Calculated properties

| crystal | symmetry | system | theory | result | observed |
|---|---|---|---|---|---|
| YSc2AlN4 | R-3m | -1.6% biaxial strain in the (10-10) plane | r2SCAN | cell volume per atom 11 Å³/atom | - |
| Al4N3P | #6 | +3% biaxial strain in the (001) plane | HISS | lowest optical-branch frequency at the BZ center (negative for an imaginary mode) 184.3 cm⁻¹ | - |
| wolframite-type magnesium tungstate | - | - | HSE06 | formation energy from the elements -2.5 eV/atom | formation enthalpy -1516 kJ/mol (298 K) |
| Sr5CaGe2O2 | #139 | - | MACE-MPA-0 (machine-learned potential) | Debye temperature from elastic constants 336.8 K | - |